Calculated properties

According to DFT (PBEsol), chalcopyrite zinc silicon diarsenide (space group No. 122) ((110) plane strained biaxially by -2.4%) has an E_strain of 12.72 meV/atom and an average in-plane stress (tensile positive) of -3.934 GPa.

At the HSE06 hybrid DFT level, V2Ir (space group No. 227) shows a N(E) within ~0.2 eV of E_F of 0.378 states/eV per atom.

At the HSE06 hybrid DFT level, NiFe3O6 (space group Cmmm) (-1.5% uniaxial strain along [001]) shows a calculated bandgap of 0.00 eV.

According to HSE06 hybrid DFT, AlW5 (space group No. 12) has a calculated bandgap of 0.00 eV.

At the r2SCAN meta-GGA level, Ti4VSn3 (space group No. 139) shows a magnetization M of 0.02 μ_B/atom.

According to DFT (PBEsol), Pb2SnS3 (space group Immm) (started as Immm) has a unit-cell parameter a of 4.132 Å, a unit-cell edge length b of 5.850 Å, a cell parameter along the c axis of 12.41 Å, a mass density of 6.969 g cm⁻³, a mean nearest-neighbor separation of 2.900 Å and a shortest Pb–X distance (X any atom) of 2.926 Å.

According to r2SCAN meta-GGA, La4ZnAg2Ga (space group No. 160) (ordered, space group R3m, 25% unlike pairs) has a formation energy of -0.39 eV/atom.

According to DFT (PBEsol), La2ScAlO6 (space group I4/m) (on the lattice of La2LuAlO6) has a calculated smallest direct gap of 3.453 eV.

According to DFT (PBEsol), In2Al5P4As3 (space group R3m) has a formation energy of -0.39 eV/atom.

At the r2SCAN meta-GGA level, BaVSbO6 (space group No. 149) shows a volume of 14.9 Å³ per atom.

According to MACE-MPA-0 (machine-learned potential), SnSi5 (space group No. 21) has a Debye temperature from elastic wave velocities of 406.0 K.

At the optB88-vdW level, WTa2Al8 (space group No. 12) (-3% strain applied along the [001] axis) shows a N(E) within ~0.4 eV of E_F of 0.394 states/eV per atom.

According to DFT (PBEsol), Mn3Fe2Pt (space group No. 156) (remark: not the ground state; doubtful) has a volume of 11.3 Å³ per atom.

At the r2SCAN meta-GGA level, HfZrTiN3 (space group No. 10) shows a volume of 11.1 Å³ per atom.

At the r2SCAN meta-GGA level, TaMo3Ru10Co2 (space group No. 139) (pressurized to 10 GPa) shows a unit-cell parameter a of 5.341 Å, a cell parameter along the c axis of 14.96 Å, a mass density of 12.43 g cm⁻³, a mean nearest-neighbor separation of 2.618 Å, a min. Ru–1NN distance of 2.598 Å and a longest Ru–neighbour distance in the first coordination sphere of 2.724 Å.

At the HSE06 hybrid DFT level, Fe2S3N (space group No. 9) shows a magnetization M of 0.17 μ_B/atom.

At the rMS-RPBEl level, MgCdHgS3 (space group No. 21) shows a conduction-band effective mass of 0.17 m_0.

At the B3LYP level, Cu2SiSe3 (space group Cc) (+1.5% biaxial strain in the (010) plane) shows a calculated bandgap of 1.62 eV.

According to r2SCAN-L, CsRbCu2H4 (space group F-43m) has a conduction-band effective mass of 0.25 m_0.

At the r2SCAN meta-GGA level, Al2BiSbO8 (space group No. 71) shows an incompressibility of 213 GPa.

According to LDA (VWN), V3Al (space group Pm-3n) (+1% biaxial strain in the (001) plane) has a N(E) within ~0.2 eV of E_F of 1.738 states/eV per atom.

At the r2SCAN meta-GGA level, MnPd8 (space group I4/mmm) (-1% biaxial strain in the (110) plane) shows a unit-cell parameter a of 8.314 Å, a cell parameter along the c axis of 3.858 Å, a mass density of 11.29 g cm⁻³, a mean nearest-neighbor separation of 2.721 Å, a min. Pd–1NN distance of 2.713 Å and a longest Pd–neighbour distance in the first coordination sphere of 2.804 Å.

At the EAM (force field) level, Pt2Ag3 (space group I4/mmm) shows a volume of 15.7 Å³ per atom.

According to DFT-LDA, Fe5Ge (space group No. 123) has a N(E) within ~0.2 eV of E_F of 0.850 states/eV per atom, a spin polarization near the Fermi level of -40.25 % and a maximum atom-resolved spin moment of 2.498 Bohr magnetons.

According to r2SCAN+D3(BJ), C2N2S (space group No. 61) ((100) plane strained biaxially by +3%) has a calculated bandgap of 4.06 eV.

According to HSE06 hybrid DFT, PbLaBiZrO6 (space group No. 146) has a calculated smallest direct gap of 3.919 eV and a median optical excitation energy of 8.154 eV.

At the DFT-LDA level, SrMg2Ag4 (space group No. 139) (+3% strain applied along the [110] axis) shows a calculated bandgap of 0.00 eV.

According to evGW@r2SCAN, LaVSe4 (space group No. 88) has a calculated bandgap of 1.87 eV.

At the HSE06 hybrid DFT level, KRhSe2 (space group No. 166) (-1% strain applied along the [0001] axis) shows a conduction-band effective mass of 0.32 m_0.

At the r2SCAN meta-GGA level, Ba2TiRuO6 (space group No. 123) (ordered, space group P4/mmm, 33% unlike pairs) shows a mass density of 6.781 g cm⁻³ and a mean nearest-neighbor separation of 2.150 Å.

At the DFT (PBEsol) level, Au6InSn (space group No. 65) (applied [100]–[010] shear of +0.75%) shows a reflectivity at 589 nm of 73.81 %, a 589 nm refractive index of 1.873, an extinction coefficient at 589 nm of 4.511, a 193 nm refractive index of 1.097 and an extinction coefficient at 193 nm of 1.841.

According to DFT (PBEsol), TiTa3Nb2Ru6 (space group No. 99) has a formation energy of -0.34 eV/atom.